First-principles data

Q: What does HSE06 at r²SCAN's lattice give for interstitial C in diamond cubic Si (Fd-3m) (charge +1, C2v symmetry, local vibrational mode: the highest of 2, mainly a stretch of Si-C)?
A: The harmonic frequency calculated in the 64-atom host supercell is 886 cm⁻¹.

Q: What does r²SCAN+rVV10 give for the band of the rock of CH3 bonded to O (16 modes per cell) on low-cristobalite SiO2(101) (OCH3 coverage: 4.9 nm⁻²) (supercell cross-section 1.6 nm²) (remark: such values missed their lab check in r2SCAN+rVV10)?
A: The harmonic freq. (intensity-weighted avg.) is 1214 cm⁻¹ and the harmonic frequency of the deuterated isotopologue (D replacing H) is 928 cm⁻¹.